Simulation summary

r2SCAN+rVV10 predicts that NaFr5Br6 (C2/m) has a Na–Br nearest-neighbor distance of 3.13 Å and a Fr–Br nearest-neighbor distance of 3.59 Å.
DFT (r2SCAN) gives SnZr5Si2 (I4/mcm) a shortest Si–Si distance of 2.58 Å, a Zr–Si nearest-neighbor distance of 2.76 Å and a Zr–Sn nearest-neighbor distance of 3.00 Å.
r2SCAN+rVV10 gives NbPb2K3S6 (C2/m) a Nb–S nearest-neighbor distance of 2.50 Å, a Pb–S nearest-neighbor distance of 2.90 Å and a K–S nearest-neighbor distance of 3.06 Å.
DFT (r2SCAN) predicts that InAu2Ni2 (Imma) has a Ni–Au nearest-neighbor distance of 2.61 Å and a Ni–In nearest-neighbor distance of 2.65 Å.